the reaction RuCl2(CO)3* → RuCl2(CO)2* + CO* on Ru(0001)
functional: r2SCAN+rVV10//rev-vdW-DF2
remark: this method puts whole depositions too far uphill
reaction energy (each species adsorbed separately): -0.75 eV

H-covered Si(001)-(2×1) having one Sb atom as the nearest non-bonded neighbour of the reaction site among equivalent top-layer sites, reaction H* + H* → H2(g) (recombinative desorption) at the two atoms of one dimer (Si-H and Si-H), no hydrogen adsorbed on antimony, 2.36 nm^2 supercell
functional: RPBE//r2SCAN+rVV10
remark: not checked against measurements
reaction energy (to the separated products): 1.83 eV
reaction energy (to the adsorbed products, before desorption): 1.85 eV
desorption energy of the gaseous product: -0.02 eV

the reaction CH2CC* → CHCC* + H* on Si-terminated NiSi2(111)
functional: optB88-vdW//rev-vdW-DF2
remark: not checked against measurements
reaction energy (each species adsorbed separately): 0.50 eV

methylated a-SiO2 representing SiOCH, with surface densities of 2.8 nm⁻² for Si-CH3 and 1.4 nm⁻² for OH, reaction O-H* + AlCl3 → O-AlCl2* + HCl at a full inhibitor layer of (dimethylamino)trimethylsilane (bound by SiMe3(NMe2) + H* → SiC3H9* + C2H7N; 0.7 per nm²), 1.45 nm² supercell
functional: optB88-vdW//r2SCAN+rVV10
remark: not checked against measurements; one patch of a glass that a learned potential made; the slab may have a lower form
reaction energy (from the separated reactants to the separated products): 0.55 eV

amorphous InGaZnO4 with 6.9 OH per nm², reaction O-TaCl4* + H2O → O-TaCl3(OH)* + HCl (co-reactant's ligand exchange; following O-H* + TaCl5 → O-TaCl4* + HCl; the grafted Ta is bonded to one O and one OH of the surface), 1.16 nm² cell
functional: ωB97M-V//r2SCAN+rVV10
remark: not checked against measurements; one patch of a glass that a learned potential made
reaction energy (from the separated reactants to the separated products): 0.07 eV
reaction energy (from the separated reactants to the adsorbed products, before desorption): -0.26 eV
desorption energy of the gaseous product: 0.33 eV

Al(Me-amd)(CH3)(ads) → Al(CH3)(ads) + Me-amd(ads) on Al3Sc(111) (Al/Sc-terminated), Me-amd: N,N'-dimethylacetamidinate
functional: r2SCAN+rVV10//rev-vdW-DF2
remark: this method puts whole depositions too far uphill
reaction energy (each species adsorbed separately): -0.08 eV

surface reaction MoO(OH)I2* + H* ⟶ MoOI2* + H2O* on the Mo(110) slab
functional: rev-vdW-DF2
remark: this method puts whole depositions too far uphill
reaction energy (each species adsorbed separately): 1.21 eV

reaction cyclo[C(CH2CH3)CH2CH2CHCH]* → EtCpH* + H* on Rh(211), EtCpH: 1-ethylcyclopentadiene
functional: rev-vdW-DF2
remark: not checked against measurements
reaction energy (each species adsorbed separately): -0.49 eV

reaction Mo(N(CH3)2)4* → Mo(CH3NCH2)(N(CH3)2)3* + H* on Si-terminated hexagonal MoSi2(10-11)
functional: r2SCAN+rVV10//rev-vdW-DF2
remark: this method puts whole depositions too far uphill
reaction energy (each species adsorbed separately): -0.62 eV

adsorbate-free (010) face of NiSi (Miller indices referred to the Pnma cell with b shortest), reaction MoCl5 → MoCl4* + Cl*, 1.13 nm² supercell
functional: r2SCAN+rVV10
remark: not checked against measurements; the slab has a lower form
reaction energy (from the separated reactants to the adsorbed products): -4.76 eV

bare Cu(111), reaction Ru(EtCp)2 → Ru(EtCp)* + EtCp* (Ru(EtCp)2 = bis(ethylcyclopentadienyl)ruthenium), 0.88 nm² cell
functional: optB88-vdW//r2SCAN+rVV10
remark: not checked against measurements
reaction energy (from the separated reactants to the adsorbed products): -0.44 eV

reaction Ti(N(CH3)2)3(Cp)* + H* → Ti(N(CH3)2)2(Cp)* + HN(CH3)2* on Si-terminated C54-TiSi2(111)
functional: RPBE//rev-vdW-DF2
remark: this method puts whole depositions too far uphill
reaction energy (each species adsorbed separately): -0.41 eV

a-HfO2 slab with 6.7 surface OH per nm², reaction O-H* + Ru(tmm)(CO)3 → O-Ru(CO)3(tmm·H)* (Ru(tmm)(CO)3 = tricarbonyl(trimethylenemethane)ruthenium) at a full inhibitor layer of acetylacetone (enol) (bound by Hacac + OH* → C5H7O2* + H2O; 3.3 per nm²), less one molecule per cell,, 1.19 nm² supercell
functional: ωB97M-V//r2SCAN+rVV10
remark: not checked against measurements; one patch of a glass that a learned potential made
reaction energy (from the separated reactants to the adsorbed products): 0.69 eV

the reaction CH3N(CH2)CH3* → CH3N(CH)CH3* + H* on W(110)
functional: rev-vdW-DF2
remark: not checked against measurements
reaction energy (each species adsorbed separately): -0.50 eV

OH/H2O-terminated GaN(0001) (3:1 ratio, one ligand on every top Ga), etch step *Ga + *OH + HI(g) → *Ga-I + H2O(g) (HI turning OH into H2O), 1.05 nm² surface cell
functional: rev-vdW-DF2//r2SCAN+rVV10
remark: not checked against measurements; the polar slab has an unscreened field; the surface is metastable, as it has a lower form
reaction energy (from the separated reactants to the separated products): -0.57 eV

the reaction Rh(acac)(CO)2* + H* → Rh(CO)2* + Hacac* on Si-terminated MnP-type RhSi(011) (axes b < a < c), Hacac: acetylacetone (enol), acac: acetylacetonate
functional: rev-vdW-DF2
remark: this method puts whole depositions too far uphill
reaction energy (each species adsorbed separately): -0.41 eV

surface dissociation step AlHCl* + * → AlCl* + H* on Al/Co-terminated CoAl(110)
functional: r2SCAN+rVV10//rev-vdW-DF2
remark: this method puts whole depositions too far uphill; the slab's lower magnetic state isn't used
reaction energy (each species adsorbed separately): -0.13 eV

the reaction BH2N(C(CH3)(NCH3))(CH3)* → BHN(C(CH3)(NCH3))(CH3)* + H* on Ni(111)
functional: optB88-vdW//rev-vdW-DF2
remark: not checked against measurements
reaction energy (each species adsorbed separately): -0.12 eV

surface dissociation step C2H5* + * → CH3CH* + H* on Al/Ni-terminated NiAl(110)
functional: RPBE//rev-vdW-DF2
remark: not checked against measurements
reaction energy (each species adsorbed separately): 0.62 eV

elementary step *AlH2(N(CH3)3) → *AlH2 + *N(CH3)3 on the Al termination of RuAl(100)
functional: r2SCAN+rVV10//rev-vdW-DF2
remark: this method puts whole depositions too far uphill
reaction energy (each species adsorbed separately): 0.03 eV

a-Al2O3 slab with 7.2 surface OH per nm², reaction AsH3 → AsH2* + H* (with the H going to the surface's O), 1.11 nm² supercell
functional: ωB97M-V//r2SCAN+rVV10
remark: not checked against measurements; one patch of a glass that a learned potential made; the slab has a lower form
reaction energy (from the separated reactants to the adsorbed products, with the surface annealed): -0.12 eV

the reaction IrCl(CO)3* + O* → IrCl(CO)2* + CO2* on Ir(111)
functional: rev-vdW-DF2
remark: this method puts whole depositions too far uphill
reaction energy (each species adsorbed separately): 0.21 eV

TaCl5* + SiH3* → TaCl4* + SiH3Cl* on TaSi2(10-12) (Si termination)
functional: optB88-vdW//rev-vdW-DF2
remark: this method puts whole depositions too far uphill
reaction energy (each species adsorbed separately): 0.23 eV

the reaction Ti(CH3)2* → Ti(CH3)* + CH3* on N/Ti-terminated TiN(100)
functional: rev-vdW-DF2
remark: this method puts whole depositions too far uphill
reaction energy (each species adsorbed separately): 1.41 eV

*CH3CHC → *CH2CHC + *H on Al3Ti(110) (Al-terminated)
functional: optB88-vdW//rev-vdW-DF2
remark: not checked against measurements
reaction energy (each species adsorbed separately): 0.30 eV

Cl-terminated Si(001)-(2×1) under +1.5% in-plane strain, reaction Sn (second layer) + Si (top layer) → Sn (top layer) + Si (second layer) (direct exchange between the top two layers; the two bonded atoms swap places directly, with no adatom or vacancy to help), 2.44 nm² surface cell
functional: HSE06-D3(BJ)//r2SCAN+rVV10
remark: not checked against measurements
reaction energy: 0.08 eV

otherwise clean Si(001)-2×1, reaction Si2H5* → SiH2* + SiH3* (decomposition of an adsorbed fragment; the group's SiH3 moves to a surface Si atom that is three or more bonds from its site, and its Si atom bonds to a surface Si atom that is bonded to its site) at neighbouring atoms of two dimers in one row (Si-Si2H5 and Si-H), 2.36 nm² cell
functional: r2SCAN+rVV10
remark: not checked against measurements; a bare dimer is flat rather than buckled in some state
reaction energy: -0.83 eV

hydroxylated monoclinic ZrO2(-111), with 4.5 bridging OH per nm², reaction O-H* + HfCp2Me2 → O-Hf(C5H5)Me2* + CpH (HfCp2Me2 = bis(cyclopentadienyl)dimethylhafnium), 1.33 nm² cell
functional: rev-vdW-DF2//r2SCAN+rVV10
remark: not checked against measurements
reaction energy (from the separated reactants to the adsorbed products): -0.93 eV
reaction energy (from the separated reactants to the separated products): -0.39 eV
reaction energy (from the separated reactants to the separated products, with the surface annealed): -0.58 eV
desorption energy of the gaseous product: 0.54 eV

*PF2 → *PF + *F on Mo3Si(110) (Si-terminated)
functional: r2SCAN+rVV10//rev-vdW-DF2
remark: not checked against measurements
reaction energy (each species adsorbed separately): -0.57 eV

decomposition of CH2CH* to C2H2* and H* on the Sc/Si-terminated (010) surface of ScSi indexed with c < a < b
functional: rev-vdW-DF2
remark: not checked against measurements; the program warned about an electronic state
reaction energy (each species adsorbed separately): 0.09 eV

breakdown of CHNC already adsorbed on Co/Si-terminated CoSi(100) into CH* and CN*
functional: optB88-vdW//rev-vdW-DF2
remark: not checked against measurements
reaction energy (each species adsorbed separately): -0.12 eV

reaction Mo(cyclo[CCHCHCHCHCH])* → Mo* + cyclo[CCHCHCHCHCH]* on Mo/N-terminated β-Mo2N(001)
functional: optB88-vdW//rev-vdW-DF2
remark: this method puts whole depositions too far uphill
reaction energy (each species adsorbed separately): 0.21 eV